compound  symmetry  system  method  remark  result
amorphous SiO2 with 4.1 OH per nm²  -  Mo(CO)6 adsorbed on a full inhibitor layer of (dimethylamino)trimethylsilane (bound by SiMe3(NMe2) + H* → SiC3H9* + C2H7N; 2.8 per nm²), less one molecule per cell,, 1.45 nm² cell, gas at 10 Pa  transition-state theory on optB88-vdW//r2SCAN+rVV10  not checked against measurements; one patch of a glass that a learned potential made; the slab has a lower form; with estimated vibrations  lg θeq for molecular adsorption at 250 °C, with no reactions considered -5.7
boron-doped wurtzite AlN (16.7% of cation sites)  -  (0001) film at 0% biaxial strain, one quasi-random Al40B8N48 cell, uniform polarization reversal through the layered hexagonal structure  GGA-PBEsol  not checked against measurements  ΔEsw (switching barrier) 351.7 meV per formula unit; energy of the polarization-reversed state with respect to the starting state, for a fixed dopant arrangement 1.2 meV per formula unit
pristine m-WO3(001)  -  ordered monolayer of the thiol C12H26S (R-SH → RS* + H*, R = dodecyl, H* on a surface anion)  optB88-vdW on rev-vdW-DF2 geometries  this kind of calculation missed its lab check; at one density or more, protons moved, so the layer isn't quite the equation's product  surface density that minimises the energy per molecule, of the two values 1.84 and 3.69 3.69 molecules/nm²
the gas-phase dissociation MoCl4(NEt2)⁺ → MoCl4 + NEt2⁺ (rearranged)  -  -  ωB97M-V//ωB97X-D3(BJ)  not checked against measurements; far from the other functionals; the ion is at best metastable  fragmentation energy at 0 K -1.58 eV
monoclinic ZrO2  -  Ca dopant on a Zr site (Ca_{Zr}), net spin 1 μB at charge -1 and 0 μB at charge -2  DD-r2SCAN + one-dimensional multiphonon theory with HSE06 coupling  one charge is never the lowest (negative U); the host also self-traps holes; from an extrapolated curve; near or past the s-wave limit, so it only shows fast capture; such values missed their lab check badly, and real capture can be far faster  direct multiphonon hole capture cross-section at 300 K, charge state -2 2.9e-12 cm²
substitutional C on one Al site 2.8 Å below the Al-terminated RuAl(100) surface  -  C relaxes off the site  RPBE on rescaled rev-vdW-DF2 geometries  the same calculation in rev-vdW-DF2 missed its lab check on pure metals  formation energy of substitutional C at the Al site with respect to CH4(g) − 2 H2(g) and Al(s) 4.90 eV; seg. energy (ref. like site at depth 5.8 Å, negative favors this site) -0.21 eV
bare Cu(100) surface  -  HfCl4 adsorbed on a full inhibitor layer of (dimethylamino)trimethylsilane (bound by SiMe3(NMe2) → SiC5H14N* + ½ H2; 2.0 per nm²), 1.01 nm² cell  transition-state theory on r2SCAN+rVV10  not checked against measurements; it binds more strongly between the inhibitors; rates may be too high at low temperature; with estimated vibrations  Arrhenius activation energy of molecular desorption at 250 °C 0.94 eV; log10 of the pre-exponential factor for molecular desorption in s⁻¹ at 250 °C 15.9; log10[k_des,mol (s⁻¹)] at 150 °C 4.6; log10[k_des,mol (s⁻¹)] at 250 °C 6.8; log10[k_des,mol (s⁻¹)] at 350 °C 8.3
tetragonal P42/nmc HfO2 (100) film sandwiched between W(110) electrodes under short-circuit conditions  -  8 cation planes thick, clamped to the polar phase's lattice, pseudocubic indices, fourfold axis in the plane along the polar phase's long axis, bcc W strained to fit the film, abrupt single-domain model, at the narrower of its two interfaces  r2SCAN+rVV10  not checked against measurements  out-of-plane separation Δz between the film's outermost cations and the electrode's terminating plane 2.66 Å; Δz_buckling (first electrode layer) 0.26 Å; area-normalized Bader charge of the adjacent half-electrode 1.97 e/nm²; mean Bader charge on the outermost oxygen atoms of the film -1.27 e; height of the film's outermost O atom relative to its last cation plane 1.17 Å
amorphous ternary oxide containing gallium and zinc in a mole ratio of 1 to 1  -  O atom (bonded to 1 Ga and 2 Zn at 1.83 to 1.93 Å), defect-free, quenched sample 2  r²SCAN  such values missed their lab check; a learned potential made the glass  electric quadrupole coupling constant C_Q of the O-17 nucleus 5.02 MHz; quadrupole asymmetry parameter η 0.56
CoSi  P213  free-standing 0.44 nm thick (100) film, 8 atomic layers, both faces Co/Si-terminated and cut 1.32 Å above the next Co/Si layer  PBEsol on rescaled r2SCAN geometries  functionals differ widely on its moments  maximum atomic magnetic moment 0.51 μ_B; lowest site magnetic moment (largest moment taken as positive) -0.01 μ_B; net total of the atom-resolved magnetic moments (8-atom cell) 1.06 μ_B
Ir  Fm-3m, No. 225  substitutional Br (Br_{Ir})  r²SCAN  -  ΔV_rel, 216-site supercell 5.6 Å3; nearest defect atom–Ir distance 2.56 Å; off-center displacement of the Br defect atom 0.33 Å; net atomic charge of the Br defect atom from Bader analysis 0.00 e
Zn2SiO4 in non-crystalline form  -  reaction Si-O + HF → Si-F + H-O of one molecule with one Si-O bond, at one 1.65 Å bond picked as typical, with the attacked Si bonded to 4 O, and the leaving O to 1 Si and 2 Zn at angles of 117° and 134° to the bond  transition-state theory on r2SCAN+rVV10  not checked against measurements; a learned potential made the glass; other bonds change too; the search is unsure in glasses with a metal; the highest of 3 saddles; includes the molecule's move from another atom, where it may react more easily; no tunnelling or back reaction  log10(k/s⁻¹) at 400 °C, with the molecule already next to the bond 4.8; log10(k/s⁻¹) at 900 °C, with the molecule already next to the bond 8.3
gaseous ZnEt  -  name: ethylzinc  binary-encounter-Bethe (BEB) theory on Hartree-Fock orbitals with an ωB97M-V threshold  not checked against measurements  ionization rate constant Kiz for Maxwellian electrons at Te = 2 eV 7.6e-16 m³/s; ionization rate constant Kiz for Maxwellian electrons at Te = 3 eV 3.9e-15 m³/s; ionization rate constant Kiz for Maxwellian electrons at Te = 5 eV 1.8e-14 m³/s; ionization rate constant Kiz for Maxwellian electrons at Te = 10 eV 7.4e-14 m³/s
amorphous In-Ga-Zn-O (In:Ga:Zn = 2:1:1)  -  O atom (bonded to 1 In and 2 Ga; to 1 In, 2 Ga and 1 Zn without the defect; 2.02 Å from the defect) at an O vacancy (charge +2; the missing O was bonded to 2 In, 1 Ga and 1 Zn; nearest metals Zn at 2.2 Å, Ga at 2.4 Å, In at 2.4 Å, In at 2.6 Å and Zn at 3.5 Å)  r²SCAN  such values missed their lab check; a learned potential made the glass  electric quadrupole coupling constant C_Q of the O-17 nucleus 5.01 MHz; quadrupole asymmetry parameter η 0.50
elementary step SiHCH2CHCH2* → SiCH2CHCH2* + H* at the Co/Si-terminated (110) surface of CoSi2  -  -  harmonic transition-state theory on r2SCAN+rVV10//rev-vdW-DF2  the same calculation in rev-vdW-DF2 missed its lab check on barriers; the surface itself rearranges; the saddle has no imaginary mode on a rigid slab  log10(kf/s⁻¹) at 200 °C 8.0; log10(kf/s⁻¹) at 300 °C 9.3; log10(kf/s⁻¹) at 400 °C 10.2
4H-SiC  -  O–As defect pair (O_{C}–As_{Si}), 4H polytype, charge +2, spin 1/2, on the hexagonal site of C and the quasi-cubic site of Si, about Cs symmetry, nucleus: As with 3 C at 1.90 Å, part of the defect and with the most spin  DD-PBE0 on HSE06 geometries  -  quadrupole coupling constant e²qQ/h of ⁷⁵As 5.00 MHz; spin-up minus spin-down electron count in the atom's Voronoi cell 0.443 electrons
CH3NCH2 on the Si-terminated (10-12) surface of TaSi2  -  -  RPBE//rev-vdW-DF2  the same calculation in rev-vdW-DF2 missed its lab check on binding energies  harmonic-oscillator adsorption free energy at 10 Pa, 200 °C 0.47 eV; harmonic-oscillator adsorption free energy at 10 Pa, 300 °C 0.75 eV; harmonic-oscillator adsorption free energy at 10 Pa, 400 °C 1.03 eV
amorphous In-Ga-Zn oxide (In:Ga:Zn = 2:1:2)  -  O atom (bonded to 3 In and 1 Zn at 2.00 to 2.61 Å), defect-free, quenched sample 3  r²SCAN  such values missed their lab check; a learned potential made the glass  electric quadrupole coupling constant C_Q of the O-17 nucleus 3.24 MHz; quadrupole asymmetry parameter η 0.40
gaseous TiF2(NH3)  -  name: amminedifluorotitanium  ωB97M-V//ωB97X-D3(BJ)  -  Ti 3d character of the orbital vacated on vertical ionization 68 %; Ti 4s character of the orbital vacated on vertical ionization 27 %; rms radius of the orbital vacated by ionization without geometry relaxation 1.4 Å
amorphous In-Ga-Zn-O (In:Ga:Zn = 5:1:6)  -  In atom (bonded to 5 O; 2.82 Å from the defect) at interstitial H (charge -1; as H on metal; nearest metals Zn at 1.7 Å, In at 2.0 Å, In at 2.8 Å, In at 3.0 Å and Zn at 3.1 Å)  HSE06 on r2SCAN geometries  such values missed their lab check, which had only other elements; a learned potential made the glass; usually not the lowest form at this charge  indium-115 quadrupolar coupling C_Q -159 MHz
bulk Si (Fd-3m) containing Sb_Si defects at a site fraction of 0.781% (3.9×10²⁰ cm⁻³)  -  periodic array of neutral dopants, at the undoped r2SCAN lattice, no spin-orbit coupling  LAK on r2SCAN geometries  not checked against measurements  Fermi velocity relative to that of the undoped band, corrected for supercell zone folding 1; fraction of spectral weight remaining in the unfolded band at the Fermi surface (FS) 97 %; Sb character of the band at the Fermi surface 3.5 %; projected weight of the undoped band on the atom to be replaced, at the Fermi surface 0.8 %
gas-phase oxidative addition Ru(Me-amd)2(CO) + NH3 → RuH(Me-amd)2(NH2)(CO)  -  Me-amd: N,N'-dimethylacetamidinate  transition-state theory with Eckart tunneling on ωB97M-V//ωB97X-D3(BJ)  this method missed its lab check on rates; may be far slower at low pressure  log10 of the bimolecular rate constant in cm³/(molecule·s) at 100 °C (high-pressure limit) -27.9; log10 of the bimolecular rate constant in cm³/(molecule·s) at 200 °C (high-pressure limit) -25.0; log10 of the bimolecular rate constant in cm³/(molecule·s) at 300 °C (high-pressure limit) -23.0; log10 of the bimolecular rate constant in cm³/(molecule·s) at 400 °C (high-pressure limit) -21.6
hydrogenated amorphous silicon (a-Si:H) containing 10% hydrogen (H12Si108 supercell)  -  reaction Si-Si + HF → Si-F + H-Si of one molecule with one Si-Si bond, at one 2.49 Å bond picked for a low transition state, with the attacked Si bonded to 4 Si, and the leaving Si to 4 Si at angles of 82°, 111° and 132° to the bond, at the transition state  r2SCAN+rVV10  a learned potential made the glass; other bonds change too; the highest of 2 saddles  q_Bader(attacked Si) 0.05 e; net Bader charge on the departing Si -0.02 e; Bader charge on the F atom of the molecule -0.78 e; Bader charge on the transferred H atom -0.13 e
monoclinic P21/c Hf0.5Zr0.5O2 co-doped with La (3.12%) and Ta (3.12%) on the cation sublattice  -  stress-free, one quasi-random Hf15Zr15LaTaO64 cell  r2SCAN+rVV10  not checked against measurements  ε∞ (mean) 4.77
substrate-free Hf0.5Zr0.5O2 film with a thickness of 5 cation layers, cut parallel to the (111) plane of the polar Pca21 crystal  -  polar axis c, Hf and Zr in alternate planes, at -1.5% biaxial strain, with 1 × (OH⁻ added on the positive face and H⁺ added on the negative face) per 44 Å² cell  r2SCAN+rVV10  not checked against measurements  avg. cation Bader charge, cation layer no. 1 from positive polar face 2.65 e; avg. cation Bader charge, cation layer no. 2 from positive polar face 2.67 e; avg. cation Bader charge, cation layer no. 3 from positive polar face 2.67 e; avg. cation Bader charge, cation layer no. 4 from positive polar face 2.67 e; avg. cation Bader charge, cation layer no. 5 from positive polar face 2.64 e
gaseous SiMe2Br  -  name: bromodimethylsilicon  ωB97M-V//ωB97X-D3(BJ)  -  contribution of silicon 3p atomic orbitals to the molecular orbital holding the excess electron in the relaxed anion 50 %; contribution of silicon 3s atomic orbitals to the molecular orbital holding the excess electron in the relaxed anion 23 %; contribution of bromine 4p atomic orbitals to the molecular orbital holding the excess electron in the relaxed anion 9 %; contribution of carbon 2p atomic orbitals to the molecular orbital holding the excess electron in the relaxed anion 7 %; contribution of hydrogen 1s atomic orbitals to the molecular orbital holding the excess electron in the relaxed anion 6 %; √⟨r²⟩ of the excess-electron orbital at the anion's equilibrium structure 2.0 Å
O vacancy near the interface of amorphous HfO2 on single-layer WS2  -  3.2 Å into the amorphous HfO2 from interface 1, total charge +1, reaction: H in the O vacancy → the vacancy + H on a nearby anion  r2SCAN+rVV10  one path at one site in one model; the products have a lower arrangement; only H's modes are counted; not checked against measurements  forward-barrier shift from zero-point motion with hydrogen -0.045 eV; zero-point energy of the transition state minus that of the reactant state, with deuterium -0.032 eV; zero-point shift of the backward barrier, protium -0.148 eV; ZPE(transition state) − ZPE(final state) for deuterium -0.105 eV; ZPE(final state) − ZPE(initial state), H isotope 0.104 eV; ZPE correction to the reaction energy (D) 0.073 eV
ZnGaInO4  P2/m, No. 10  oxygen–gallium divacancy (V_{O}–V_{Ga}), with its cations ordered, on the O site with 2 Ga + 2 Zn neighbours at a mean 1.99 Å, net spin 2 μB at charge +1 and 1 μB at charge 0  r²SCAN  one charge is never the lowest (negative U); such energies were too low in their lab check  vertical emission energy for radiative electron capture at charge state +1 1.26 eV; vertical optical ionization energy, hole to the valence band, initial charge state +1 0.53 eV
Al3YN4  Cm, No. 8  Si dopant on an Y site (Si_{Y}), an ordered alloy, with the pure elements as reservoirs  r2SCAN with HSE06 band edges  not checked against measurements  defect formation energy E^f for a mid-gap Fermi level -1.55 eV; lowest-formation-energy charge state at midgap 1 e
O-site N with added F close to the a-Al2O3/a-InGaZnO4 interface  -  6.5 Å into the amorphous InGaZnO4 from interface 1  HSE  one site in one model; this method missed its lab check  Fermi contact coupling of 14N at the atom carrying the most spin, charge state +1 34.2 MHz
aqueous cleavage of the B-O bond of B(OH)2-OPO(OH)2 (a cluster model of borophosphosilicate glass) by acid hydrolysis with H3O⁺  -  3 further explicit waters, etchant at 1 mol/L, associative path  B3LYP-D4/C-PCM  this method missed its lab check; probably too high, as the hydronium must stay beside the bond  rise in G at 25 °C evaluated between the same two points as the ωB97M-V barrier 37.7 kJ/mol
α-SnO  P4/nmm, No. 129  Co at an interstitial site (Co_{i})  HSE  this charge state isn't settled  Co–O nearest-neighbour bond length for charge +1 2.04 Å